Simulation summary

Within r²SCAN-D4/SMD//B3LYP-D4 with no outer waters, the aqueous half-reaction [Ru(OH)(H2O)5]²⁺ + H⁺ + e⁻ ⇌ [Ru(H2O)6]²⁺ (remark: the same calculation in ωB97M-V/SMD missed its lab check; the method's mean absolute error on like measurements is 0.26 V) is found to have a standard reduction potential E° versus the standard hydrogen electrode of 0.07 V. the reaction Ru(EtCp)2(g) + 1/3 CH3CH(CH3)OH(g) → Ru(s) + 1/3 CH3C(CH3)O(g) + 14/3 CH3CCH(g) was studied in ωB97M(2) with measured sublimation enthalpies (remark: the same calculation in ωB97M-V missed its lab check), where its 298 K reaction enthalpy equals 8.67 eV. Mo((CH3)3CN)2(N(CH3)2)2 adsorbed on Si-terminated tetragonal MoSi2(112) precovered with 15.7 Si per nm² (periodic surface cell of 1.65 square nanometres) was studied in RPBE//rev-vdW-DF2 (remark: the same calculation in rev-vdW-DF2 missed its lab check on clean surfaces; the surface itself rearranges; the layer rearranges into a lower form than its reference; the search may have missed a lower arrangement of the layer; the layer is metastable), where its binding energy to the surface (negative if bound) equals -0.37 eV. Within r²SCAN-D4//ωB97X-D3(BJ), gaseous W(CH3O)(OH)Cl2 (remark: strong spin-orbit coupling is left out) is found to have a S–T gap (E_singlet − E_triplet) of 14.9 kJ/mol. Within HSE06 on r²SCAN+rVV10 geometries, tetragonal (P42/nmc) ZrO2 with Sb on 12.5% of the cation sites and compensating vacancies on 3.12% of the O sites (stress-free, one quasi-random Zr28Sb4O62 cell) (remark: not checked against measurements; the tetragonal cell is distorted, and is tetragonal only on average) is found to have a highest occupied level relative to that of the polar Pca2_1 phase, aligned at the anions of -0.01 eV and a conduction band minimum relative to that of the polar Pca21 phase (aligned at the anions) of 0.48 eV. the gas-phase dissociative electron attachment e⁻ + ZrCp2 → ZrCp + Cp⁻ was studied in B2GP-PLYP-D3(BJ)//ωB97X-D3(BJ) (remark: not checked against measurements; a ground state's spin is unsure), where its 0 K thermochemical limit for the reaction equals 3.27 eV. Within harmonic transition-state theory on r²SCAN+rVV10//rev-vdW-DF2, *Ti(NH)Cl4 → *Ti(NH)Cl3 + *Cl on the N/Ti-terminated TiN(100) facet (remark: the same calculation in rev-vdW-DF2 missed its lab check on barriers) is found to have a log10 of the rate constant of the forward reaction in s⁻¹ at 200 °C of 6.9, a log10 of the rate constant of the forward reaction in s⁻¹ at 300 °C of 7.9, a log10 of the rate constant of the forward reaction in s⁻¹ at 400 °C of 8.6 and a 300 °C reverse rate constant per site at unit coverages, log10(k/s⁻¹) of 0.7. Within HSE06, an N dangling bond (backed by three Ga) near the interface of SiO2 on GaN(1-100) (1.0 Å into the GaN from interface 1) (remark: one site in one model; shallow levels aren't counted) is found to have a preferred charge state in the p-type limit (Fermi level at the GaN VBM) of 0.00 e and a charge state with the lowest formation energy for EF at the CBM of GaN of -1 e. Within r²SCAN + transition-state theory, interstitial H in a non-crystalline In-Ga-Zn mixed oxide (In:Ga:Zn = 2:1:1 by moles of metal) (averaged across sites) (remark: a learned potential made the glass; not checked against measurements) is found to have a common logarithm of the proton jump frequency in s⁻¹ from one O to another over the lowest barrier, charge state +1, at 100 °C of 4.6, a common logarithm of the proton jump frequency in s⁻¹ from one O to another over the lowest barrier, charge state +1, at 250 °C of 6.9 and a common logarithm of the proton jump frequency in s⁻¹ from one O to another over the lowest barrier, charge state +1, at 400 °C of 8.3. Within LDA, perovskite-structured BaTiO3 (film with -2% biaxial strain in the (111) plane, R3m symmetry, pseudocubic frame with a ≤ b ≤ c, single-domain state at constant strain and 0 K) (remark: the same calculation in r2SCAN+rVV10 missed its lab check; functionals disagree over twofold along one direction; the cell is polar, so this may be a frozen ferroelectric's response) is found to have a directionally averaged static relative permittivity εr of 156, a total (electronic + ionic) out-of-plane dielectric constant of 135, a zero-frequency relative permittivity along a of 150, a static dielectric tensor component εbb of 150 and a static k value in the c direction of 167. Within rev-vdW-DF2, Sc substituting for Mo in free-standing monolayer 2H-MoSe2 (remark: such values missed their lab check) is found to have a trap level Et − Ev (1+/0) of -0.18 eV, a trap depth Ec − Et (1+/0) of 1.67 eV, an ε(+1/0) − E_vac of -5.71 eV, a trap level Et − Ev (0/1−) of 0.65 eV, a trap depth Ec − Et (0/1−) of 0.85 eV and an ε(0/-1) − E_vac of -4.89 eV. Within HSE06 on r²SCAN+rVV10 geometries, polar orthorhombic (Pca21) HfO2 with Sr on 3.12% of the cation sites and compensating vacancies on 1.56% of the O sites (clamped to the polar phase's (111) plane at +2% biaxial strain, in its own lowest orientation, one quasi-random Hf31SrO63 cell) (remark: not checked against measurements) is found to have a highest occupied energy level vs. that of the ferroelectric Pca2_1 film, aligned on the anions of 0.00 eV and a CBO with respect to the polar Pca21 film, aligned at the anions of 0.00 eV. the gas-phase dissociation BF(NH2)2⁺ → B(NH2)2⁺ + F was studied in ωB97M-V//ωB97X-D3(BJ) (remark: not checked against measurements), where its reaction energy for dissociation at 0 K equals 3.27 eV. Within binary-encounter-Bethe (BEB) theory on Hartree-Fock orbitals with an ωB97M-V threshold, gaseous TaCl2(OMe) (name: dichloro(methoxo)tantalum) (remark: not checked against measurements; Hartree-Fock's electronic state may differ from DFT's; spin-contaminated) is found to have a total electron-impact ionization cross section Q_ion(8 eV) of 0.262 Å², a total electron-impact ionization cross section Q_ion(10 eV) of 0.847 Å², a total electron-impact ionization cross section Q_ion(12 eV) of 1.34 Å², a total electron-impact ionization cross section Q_ion(15 eV) of 2.86 Å², a total electron-impact ionization cross section Q_ion(20 eV) of 6.23 Å² and a total electron-impact ionization cross section Q_ion(30 eV) of 10.8 Å². Within rev-vdW-DF2//r²SCAN+rVV10, CF3I adsorbed on α-cristobalite SiO2(101) with 4.9 single silanols per nm² (coverage 0.61 per nm², intact) (remark: the same calculation in r2SCAN+rVV10 missed its lab check) is found to have a ΔE_ads (negative means binding) of -0.30 eV. Within ωB97M-V//ωB97X-D3(BJ), the gas-phase dissociation AlH(NHtBu) → Al(NHtBu) + H (remark: not checked against measurements) is found to have a ΔE_diss(0 K) of 1.63 eV. Within ωB97M-V//r²SCAN+rVV10, the reaction N-H* + SiH3(NiPr2) → N-SiH3* + HNiPr2 (first ligand exchange) on (0001) surface of β-Si3N4 covered by 6.0 NH2 and 6.0 NH per nm² (1.50 nm² simulation cell) (remark: not checked against measurements) is found to have a ΔE_ads before reaction (negative if bound) of -0.60 eV, a reaction energy with both reactants and products at infinite separation of -0.43 eV, a reaction energy ΔE, separated reactants → adsorbed products (before desorption) of -0.76 eV and an energy cost of desorbing the gaseous product from the surface of 0.33 eV. Within ωB97M-V/SMD//B3LYP-D4, the aqueous cleavage of the Ga-N bond of GaCl2(H2O)-NH2 (a cluster model of GaN) by OH⁻ (3 further explicit waters, etchant at 1 mol/L, hydrolysis) (remark: this method missed its lab check; includes the metal's uptake of water; the metal may hold too few waters) is found to have an Eel(reactant complex) − Eel(separated reactants) of -103.9 kJ/mol, a classical barrier height for Ga–N bond rupture relative to separated reactants of -73.9 kJ/mol and an E_elec(PC) rel. to isolated reactants of -86.4 kJ/mol. Within transition-state theory on optB88-vdW//r²SCAN+rVV10, the reaction Ru(tmm)(CO)3 → Ru(tmm)(CO)2* + CO (Ru(tmm)(CO)3 = tricarbonyl(trimethylenemethane)ruthenium) at a full inhibitor layer of 3-hexyne (bound by hexyne + H* → C6H11*; 2.7 per nm²) on native oxide of molybdenum, modeled as amorphous MoO3 with 4.1 OH per nm² (1.46 nm² surface unit cell, gas-phase pressure of 10 Pa) (remark: not checked against measurements; an unconfirmed saddle; one patch of a glass that a learned potential made; with estimated vibrations) is found to have a log10 of the net rate per site in s⁻¹ at 150 °C, for this reaction in the absence of competing ones of -14.6, a log10 of the net rate per site in s⁻¹ at 250 °C, for this reaction in the absence of competing ones of -11.8 and a log10 of the net rate per site in s⁻¹ at 350 °C, for this reaction in the absence of competing ones of -9.9. Within r²SCAN-D4//ωB97X-D3(BJ), the gas-phase DEA reaction FeI2(CO) + e⁻ → FeI(CO)⁻ + I (remark: not checked against measurements) is found to have a 0 K thermochemical limit for the reaction of 0.59 eV. wurtzite-structure ZnO with 25% of its cation sites occupied by Sr (zero stress, single Zn36Sr12O48 SQS, homogeneous polarization switching via the nonpolar h-BN-like phase) was studied in PBEsol (remark: the same calculation in r2SCAN+rVV10 missed its lab check; real films switch at far lower fields), where its forward-switching intrinsic Ec, from the steepest gradient of the energy–polarization path equals 19.7 MV/cm and its Ec,int from the path's maximum slope, backward direction equals 18.8 MV/cm. Ge on In's site next to N on O's site in bixbyite In2O3 [Ia-3] (charge 0, on the In site with 6 O at 2.18 Å, atom: N with 1 Ge at 1.92 Å and 3 In at 2.15 to 2.20 Å, part of the defect) was studied in r²SCAN ΔSCF (remark: such values missed their lab check), where its N 1s core-level binding energy shift relative to substitutional N on the O site in charge state -1 equals 0.72 eV, its initial-state contribution to the N 1s core-level shift relative to substitutional N on the O site in charge state -1 equals 0.66 eV and its N 1s XPS shift due to final-state effects (referenced to nitrogen substituting for oxygen in the -1 charge state) equals 0.06 eV. the reaction Mo((CH3)3CN)(N(CH3)2)* → Mo((CH3)3CN)* + N(CH3)2* on Mo(321) was studied in r²SCAN+rVV10//rev-vdW-DF2 (remark: the same calculation in rev-vdW-DF2 missed its lab check; a ligand is bound by another atom than usual), where its intrinsic activation energy of the surface step, from the adsorbed reactant equals 0.89 eV. Within HSE06 on r²SCAN geometries, a Zn atom (bonded to 4 O; 2.62 Å from the defect) at interstitial H (charge -1; as a hydroxyl; nearest metals Ga at 2.4 Å, In at 2.4 Å, Zn at 2.6 Å, In at 2.8 Å and In at 3.1 Å) in amorphous indium gallium zinc oxide with an atomic ratio of In:Ga:Zn = 10:1:1 (remark: such values missed their lab check; a learned potential made the glass; metals trap two of the electrons, and in HSE06 such forms are almost never as stable as charge +1; includes a lasting rearrangement of the glass) is found to have a ⁶⁷Zn quadrupole coupling constant (C_Q) of 10.7 MHz. a bilayer of α-In2Se3-type In2S3 (fourfold side down) sliding from AbBcA BaAcB to AbBcA CbBaC stacking (sites lettered from the bottom, anions in capitals) was studied in r²SCAN+rVV10 (remark: not checked against measurements), where its magnitude of the electrostatic potential step across a lone α-In2Se3-type In2S3 layer on this lattice equals 1.64 V. Within ωB97M-V/C-PCM//B3LYP-D4, the aqueous cleavage of the Ge-O bond of Ge(GeH3)3-OH (a cluster model of germanium) by F⁻ (plus 3 explicit H2O, etchant conc. 1 M, proceeding associatively) (remark: this method missed its lab check) is found to have an overall free-energy barrier ΔG‡ (25 °C, largest climb from the reactants or any earlier minimum) of 72.2 kJ/mol and a decadic logarithm of the Eyring–Polanyi rate per bond in s⁻¹ at 25 °C with etchant at 1 mol dm⁻³ of 0.1. Pd on Ga's site in wurtzite GaN [P63mc] (in its lowest form at each charge) was studied in r2SCAN (remark: not checked against measurements), where its trap level Et − Ev (1+/0) equals 0.26 eV, its shift per unit pressure of the (+1/0) defect level measured from the valence band edge, ET − EV equals 2 meV/GPa and its pressure coefficient of the (+1/0) transition level relative to the conduction band, as depth below the CBM equals 34 meV/GPa. the 180° domain wall on (10-10) in wurtzite AlN (the zigzag inversion boundary IDB*, at +4% biaxial strain across the polar axis) was studied in HSE06 on r²SCAN+rVV10 geometries (remark: not checked against measurements; small changes of the gap are unreliable), where its theoretical band-gap energy (of a single domain, on the supercell's k-mesh) equals 4.79 eV, its theoretical band-gap energy (with the walls, on the supercell's k-mesh) equals 4.70 eV, its valence band maximum referenced to the monodomain VBM equals 0.06 eV and its CBM shift with respect to the single domain equals -0.03 eV. an isolated Zr⁰–Nb⁰ atom pair (pair energy minus the sum of the isolated-atom energies, lowest state found) was studied in scalar-relativistic LDA (remark: not checked against measurements), where its interatomic potential at 1.3 Å equals 39.75 eV, its interatomic potential at 1.4 Å equals 21.61 eV, its interatomic potential at 1.5 Å equals 10.14 eV, its interatomic potential at 1.6 Å equals 3.064 eV, its interatomic potential at 1.8 Å equals -3.667 eV and its interatomic potential at 2 Å equals -5.596 eV. A P-for-O substitution (P_O) in monoclinic Ga2O3 (three-coordinate oxygen site (two Ga_tet neighbors), defect charge -1, P relaxed off-center, electron–phonon scattering not included, 1 × 10²⁰ defects per cm³) was studied in HSE06 (partly with r²SCAN force constants) + T-matrix and Boltzmann transport (remark: the same calculation in r2SCAN missed its lab check on dopants that give free carriers; the defect's scattering is probably a little low), where its mean phonon-defect scattering rate at 1.5 THz (force-constant perturbation only) equals 12 ns⁻¹, its mean phonon-defect scattering rate at 2 THz (force-constant perturbation only) equals 77 ns⁻¹, its mean phonon-defect scattering rate at 3 THz (force-constant perturbation only) equals 120 ns⁻¹, its mean phonon-defect scattering rate at 4 THz (force-constant perturbation only) equals 110 ns⁻¹ and its mean phonon-defect scattering rate at 6 THz (force-constant perturbation only) equals 97 ns⁻¹. the fcc Ir(111)/bcc Mo(110)/fcc Ir(111) sandwich with 4 atomic layers of Mo (layers named in order from the bottom, domain matching 15:14:15 in surface cells, strain within 1.4%, close-packed rows offset in azimuth by 11° then 11° relative to the preceding layer, two leads crystallographically aligned) was studied in PBEsol+SOC + Landauer transport (remark: the same calculation in r2SCAN missed its lab check on sharp joins of pure metals; an idealized interface), where its RA product equals 1.68 fΩ m², its average electron reflection coefficient equals 75.1 % and its ballistic Landauer conductance per unit area equals 0.4480 ×10¹⁵ S/m². Within DD-PBE0 on HSE06 geometries, Co in an interstitial position (Co_i) in monoclinic HfO2 [P2_1/c] (charge +1, spin 1, about Ci symmetry, nucleus: O with 1 Co at 2.04 Å and 3 Hf at 2.11 to 2.15 Å, 2.04 Å from the atom with the most spin, mean of 2 alike) is found to have an isotropic ¹⁷O HFCC of -16.8 MHz, an electron–nuclear dipolar coupling constant T for ¹⁷O (A∥ = A_iso + 2T) of -3.46 MHz, an eQV_zz/h at the ¹⁷O nucleus of 1.93 MHz and a spin density integrated over the atom's Voronoi cell of 0.027 electrons.